2,2,6,6-tetramethyl-3,5-heptanedione (enol) adsorbed on Mo(110), with half a layer of O in threefold hollows (2×1), coverage 0.55 per nm², reacted: split into C11H19O2 (on Mo) and H (on O), 1 O-H bond opened / r2SCAN+rVV10 (remark: not checked against measurements; other products may be lower) / reactive adsorption energy from the gas (negative if exothermic) -2.02 eV
bare GaN (10-10) slab subjected to +3.0% in-plane strain, neutral Mg atom on Ga's site, 1.40 nm² surface cell / r2SCAN+rVV10 (remark: this method missed its lab check; a carrier lies partly on the slab's underside; its electronic state is in doubt; may include the trapping of the dopant's carrier) / energy change on moving the atom from the sixth layer to the top layer -1.03 eV / 6th-to-2nd-layer segregation energy, negative when segregation is favoured 0.02 eV / total-energy difference E_3rd layer − E_6th layer -0.41 eV / E_seg(6→4), negative = favourable -0.08 eV
Rh (Fm-3m), He bound to a monovacancy, 12 Rh neighboring He, counting the cost of forming the vacancy, relative to gas-phase He / RPBE on rescaled r2SCAN geometries (remark: not checked against measurements) / dissolution energy neglecting zero-point vibrations 3.36 eV / dissolution energy with r2SCAN zero-point correction 3.44 eV
amorphous InGaZnO4 (cooled at 3 K/ps), O atom (bonded to 2 In, 1 Ga and 1 Zn at 1.85 to 2.19 Å), defect-free, quenched sample 4 / r2SCAN with semicore states (remark: such values missed their lab check; a learned potential made the glass; the sign means little, as η is near 1) / C_Q (e²qQ/h) of ¹⁷O -2.51 MHz
gas-phase reaction In(nPr)3 → In(nPr)2 + nPr / a collision-limit estimate on PBE0-D3(BJ) (remark: not checked against measurements) / common logarithm of an upper bound on the high-pressure-limit rate constant in s⁻¹ at 200 °C -5.1 / common logarithm of an upper bound on the high-pressure-limit rate constant in s⁻¹ at 300 °C -0.5 / common logarithm of an upper bound on the high-pressure-limit rate constant in s⁻¹ at 400 °C 2.7
gas-phase reaction SnCl(NH2)3 → Sn(NH2)3 + Cl / a collision-limit estimate on ωB97M-V//PBE0-D3(BJ) (remark: not checked against measurements) / common logarithm of an upper bound on the high-pressure-limit rate constant in s⁻¹ at 200 °C -25.8 / common logarithm of an upper bound on the high-pressure-limit rate constant in s⁻¹ at 300 °C -18.3 / common logarithm of an upper bound on the high-pressure-limit rate constant in s⁻¹ at 400 °C -13.1
free-standing (111) slab of polar orthorhombic (Pca21) ZrO2 with 5 cation layers, spontaneous polarization along c, positive termination takes up 2 OH⁻ and negative termination 2 H⁺, both per 46 Å² / r2SCAN+rVV10 (remark: not checked against measurements) / mean bond distance from O to its 3 nearest-neighbor cations at the surface the polarization points away from 2.17 Å / average net Bader charge of O with 3 cation neighbors at the P− surface -1.34 e / mean bond distance from O to its 4 nearest-neighbor cations at the surface the polarization points away from 2.19 Å / average net Bader charge of O with 4 cation neighbors at the P− surface -1.34 e / mean metal–OH distance for OH bonded to 2 metal atoms at the negative polar face 2.23 Å / mean Bader charge on OH bonded to 2 cations at the negative polar face -0.72 e
AlNi (Pm-3m), suspended (110)-oriented film, 1.21 nm in thickness,, 6 layers of atoms, upper face decorated with ordered fluorine adatoms (8.6 nm⁻²), J ∥ [001], T = 300 K / PBEsol on rescaled r2SCAN geometries (remark: not checked against measurements) / conductance per unit width in the ballistic limit (Fermi energy shifted by -0.2 eV) 12.0 G₀/nm / conductance per unit width in the ballistic limit (Fermi energy shifted by -0.1 eV) 13.2 G₀/nm / conductance per unit width in the ballistic limit (Fermi energy shifted by +0.1 eV) 14.5 G₀/nm / conductance per unit width in the ballistic limit (Fermi energy shifted by +0.2 eV) 14.3 G₀/nm
B–Mo pair (neutral atoms, isolated), lowest-energy electronic state found / scalar-relativistic r2SCAN / HOMO energy at 0.4 Å -3.80 eV / HOMO energy at 0.45 Å -3.41 eV / HOMO energy at 0.5 Å -3.12 eV / HOMO energy at 0.6 Å -2.76 eV / HOMO energy at 0.7 Å -2.60 eV / HOMO energy at 0.8 Å -2.56 eV
the aqueous cleavage of the Ga-P bond of Ga(OH)2(H2O)-PH2 (a cluster model of GaP) by OH⁻, 3 further explicit waters, etchant at 1 mol/L, hydrolysis / ωB97M-V/SMD//B3LYP-D4 (remark: this method missed its lab check; includes the metal's uptake of water; the metal may hold too few waters) / ΔE_elec of the reactant complex vs. separated reactants -131.6 kJ/mol / electronic energy of the first transition state relative to the separated reactants (Ga-O forms and Ga-P breaks) -35.1 kJ/mol / electronic energy of the intermediate relative to the separated reactants (with the bond broken and no new group other than water on the metal) -46.8 kJ/mol / electronic energy ΔE of the second TS (transfer of H) measured from the separated reactants -40.6 kJ/mol / electronic energy of the post-reaction complex with respect to the separated reactants -123.3 kJ/mol
(2×1) Si(100) with H on every dimer atom, one each, etch step (*Ge)(*Si)(*SiH)SiF + HF(g) + H2O(g) → (*Ge)(*SiH)SiF2 + *SiH + H2O(g) (HF breaking the Si-Si back bond, with H2O as the proton's relay; Ge in place of one of the site's Si neighbours), 1.18 nm² surface cell / r2SCAN+rVV10 / ZPE correction to the co-adsorption energy of the two molecules in the pre-reaction state 0.16 eV / reaction ZPE change, ΔZPE_rxn (separated products minus separated reactants) 0.02 eV
GaN, Ga monovacancy neighboring substitutional Mn on the Ga site, total spin moment of 3 μB in the -2 charge state and 4 μB in the -3 charge state / r2SCAN meta-GGA (remark: such energies were too low in their lab check) / vertical photoionization energy for electron emission from charge state -3 0.72 eV / Eem^vert (h⁺ capture, initial q = -3) 1.64 eV
a shorted capacitor of monoclinic (P21/c) Hf0.5Zr0.5O2 (001) between Ti-ended TiN(111) electrodes, 8 cation planes thick, ordered alloy, clamped to the polar phase's lattice, twofold axis a along the polar phase's long axis, rock-salt TiN strained to fit the film, abrupt single-domain model, at the narrower of its two interfaces / r2SCAN+rVV10 (remark: not checked against measurements; the film reconstructed here) / number of contacts per unit area between film Zr and electrode Ti atoms 13.9 per nm² / shortest contact distance between film Zr and electrode Ti atoms 2.94 Å / average Zr(film)–Ti(electrode) bond length 3.43 Å
wurtzite BeO, substitutional Hf on the Be site, charge state +2 / r2SCAN + T-matrix (remark: not checked against measurements; the defect's scattering is probably a little low; a weak resonance can come from the cell's size; rough, as an atom is too loosely held to be harmonic) / phonon frequency at the scattering resonance 2.9 THz
Bi-doped tetragonal (P42/nmc) HfO2 with Bi on 12.5% of cation sites and compensating vacancies on 3.12% of O sites, fully relaxed Hf28Bi4O62 supercell, one special quasi-random structure / r2SCAN+rVV10 (remark: the tetragonal cell is distorted, and is tetragonal only on average) / ρ 10.436 g/cm^3 / effective polar optical phonon frequency 235 cm⁻¹
OH-terminated α-cristobalite SiO2(101) with 4.9 single Si-OH groups per nm², band of the O-H stretch of weakly hydrogen-bonded OH bonded to Si (2 modes per cell) at the reacting site before the step O-H* + SiMe3Cl → O-SiMe2Cl* + CH4, cell area 1.6 nm² / DFT (PBEsol) (remark: not checked against measurements) / IR intensity per cell with the field normal to the surface 29 km/mol
polar orthorhombic Hf0.5Zr0.5O2 (space group 29) with a cation-site C fraction of 6.25%, zero pressure, single Hf15Zr15C2O64 SQS realization, lowest switching path found with all atoms free to move independently, 32 f.u. / r2SCAN+rVV10 / transition-state cell volume normalised by the number of cation sites 34.70 Å^3 / calculated energy gap (at the transition state) 3.72 eV
hydroxylated monoclinic HfO2(-111), with 2.3 terminal OH and 2.3 bridging OH per nm², surface O atom (bonded to 3 Hf, and to Hf of the adsorbate; 1.2 Å below the adsorbate-free surface's top heavy atom) beside the adsorbed product of the step O-Hf(NEtMe)3* + O3 → O-Hf(NEtMe)2(NMeCHMe-OOOH)* (earlier: Hf(NEtMe)4 binds at O-H and loses NEtMe as HNEtMe), coverage 0.76 per nm² / r2SCAN ΔSCF on r2SCAN+rVV10 geometries (remark: its lab check passed, but had no case like this; the product may have lower forms) / O 1s XPS binding energy referred to the vacuum level of the surface before adsorption and calibrated to a single measured peak 535.21 eV / ΔEB(O 1s) relative to the substrate line 0.01 eV / initial-state component of the O 1s binding energy shift with respect to the substrate line 0.03 eV / final-state term of ΔEB(O 1s) relative to the substrate peak -0.02 eV
gaseous MoCl(NH2), name: amidochloromolybdenum / r2SCAN-D4//ωB97X-D3(BJ) (remark: not checked against measurements; a ground state's spin is unsure) / adiabatic electron affinity 1.10 eV / vertical detachment energy of the anion 1.55 eV
yttrium-doped R3m InGaZnO4 with a dopant concentration of 3.1×10²¹ cm⁻³ (25% of the zinc sites), Ga and Zn ordered into separate layers, periodic impurities in the neutral charge state, lattice vectors from r2SCAN before doping, SOC off / LAK on r2SCAN geometries (remark: the same calculation in HSE06 missed its lab check) / optical m* for n-type carriers 0.647 m₀ / bare plasma energy 2.56 eV
gas-phase reaction BH2(OiPr) → BH2(OH) + propene / PBE0-D3(BJ) / imaginary frequency of the transition state (absolute value) 1408 cm⁻¹ / transition-state C-H bond length (bond being broken) 1.285 Å / transition-state O-C bond length (bond being broken) 2.139 Å / transition-state O-H bond length (bond being formed) 1.373 Å
gas-phase insertion Pt(CH3)2(cod) + SiCl2 → Pt(SiCl2CH3)(CH3)(cod), cod: 1,5-cyclooctadiene / PW6B95-D3(BJ)//ωB97X-D3(BJ) (remark: the same calculation in ωB97M-V missed its lab check on transition metals' reaction enthalpies) / molar reaction enthalpy ΔrH at T = 298 K -271.9 kJ/mol
amorphous In-Zn oxide (In:Zn = 1:5), Zn atom (bonded to 4 O and 1 H; to 5 O without the defect; 1.92 Å from the defect) at interstitial H (charge -1; as H on metal; nearest metals Zn at 1.7 Å, Zn at 1.9 Å, In at 2.5 Å, Zn at 2.6 Å and Zn at 2.7 Å) / r2SCAN meta-GGA (remark: such values missed their lab check; a learned potential made the glass; usually not the lowest form at this charge) / nuclear quadrupole coupling constant C_Q of ⁶⁷Zn 20.4 MHz / η (EFG) 0.58
As2Se3 (C2/m), substitutional W on the As site, at the 4i position with 6 Se nearest neighbours at 2.68 Å on average / r2SCAN+rVV10 (remark: this charge state isn't settled) / Q_Bader(W), q = -1 1.26 e / Q_Bader(W), q = -3 1.24 e
BCl2* → BCl* + Cl* on Ir(111) / rev-vdW-DF2 / breaking B-Cl bond distance at the TS 2.37 Å / TS imaginary mode frequency with a frozen slab (absolute value) 241 cm⁻¹ / total net Bader charge of the adsorbed species in the TS geometry -0.07 e / zero-point vibrational energy correction to the forward reaction barrier -0.02 eV
Hf0.5Zr0.5O2 in the orthorhombic Pbcn structure with 6.25% Ti substitution on the cation sublattice, epitaxially strained to the (001) plane of the polar phase at -2% biaxial strain, in its own lowest-energy orientation, single Hf15Zr15Ti2O64 SQS / r2SCAN meta-GGA (remark: not checked against measurements) / shortest pseudocubic lattice parameter 4.930 Å / second-longest pseudocubic lattice parameter 5.160 Å / longest edge of the pseudocubic cell 5.722 Å
CaNi2Ge2 (I4/mmm) / r2SCAN meta-GGA (remark: not checked against measurements) / fraction of the Fermi surface area on open sheets 93 % / closed hole pockets, proportion of FS area 7 %
amorphous mixed oxide of indium, gallium and zinc in the atomic proportions 5:1:6, O atom (bonded to 2 In and 1 Zn; to 2 In and 2 Zn without the defect; 3.58 Å from the defect) at interstitial H (charge -1; as a hydroxyl; nearest metals In at 2.5 Å, In at 2.6 Å, Zn at 2.6 Å, Zn at 2.7 Å and In at 2.9 Å) / r2SCAN meta-GGA (remark: such values missed their lab check; a learned potential made the glass; it may ionize in a larger cell; metals trap two of the electrons, and in HSE06 such forms are almost never as stable as charge +1; includes a lasting rearrangement of the glass; the sign means little, as η is near 1) / C_Q (e²qQ/h) of ¹⁷O 3.30 MHz / η (EFG) 0.95
reactant complex of the gas-phase abstraction Cu(dmap)2 + H → Cu(CH3N(CH3)CHCH(CH3)O)(dmap) + H2, singlet; dmap: 1-dimethylamino-2-propoxide / PBE0-D3(BJ)//ωB97X-D3(BJ) (remark: not checked against measurements) / relative enthalpy ΔH at 298 K (isolated reactants taken as zero) -61.7 kJ/mol
AlTi (P4/mmm), Ti randomly substituted for Al, 24% of Al sites, equivalent to 11.8 per 100 total lattice sites / DFT (PBEsol) / r.m.s. atomic displacement √⟨u²⟩ relative to the lattice sites 0.05 Å / largest principal strain against the perfect crystal at equal volume (in any cell, uncertain by up to 2 points) 2.6 %
beta-Si3N4 (P63/m), interstitial Fe, charge 0, spin 1, about S6 symmetry, nucleus: Si with 4 N at 1.73 to 1.74 Å, 4.53 Å from the atom with the most spin, mean of 6 alike / DD-PBE0 on HSE06 geometries (remark: the isotropic part lacks core polarization) / A_iso(²⁹Si) 0.75 MHz / b(²⁹Si) (A∥ = a + 2b) -0.23 MHz
F⁻-assisted hydrolysis of the Si–N bond in the silicon nitride cluster model SiF3-N(SiH3)2 in aqueous solution, 3 additional explicit water molecules, 1 M etchant, associative mechanism / ωB97M-V/C-PCM//B3LYP-D4 (remark: this method missed its lab check; in ωB97M-V/SMD it lies below a neighboring minimum, so is no barrier from that side) / Gibbs energy ΔG of transition state 3 (involving 2 hydrogen transfers) at 25 °C referenced to the reactants at infinite separation 17.9 kJ/mol / ΔG (separated reactants → TS5, H transfer, T = 25 °C) 6.8 kJ/mol / ΔG(TS6, Si–N cleavage) vs. separated reactants at 25 °C 5.1 kJ/mol